First-principles data

dehydrated a-SiO2 surface carrying free OH groups (1.4 per nm²) alongside strained, exposed Si atoms, surface O atom (bonded to Si, and to Xe of the adsorbate; 0.8 Å below the adsorbate-free surface's top heavy atom) beside reacted XeF2 (split into FXe (on O) and F (on Si)), 0.69 nm⁻² coverage; HSE06 ΔSCF on r2SCAN+rVV10 geometries (remark: its lab check passed, but had no case like this; one small patch, and a learned potential made the glass; the surface is metastable, as it has a lower form; other products may be lower); O 1s binding energy (referenced to the vacuum level of the adsorbate-free surface, calibrated to one measured line) 537.41 eV; O 1s binding energy shift relative to the substrate peak -0.75 eV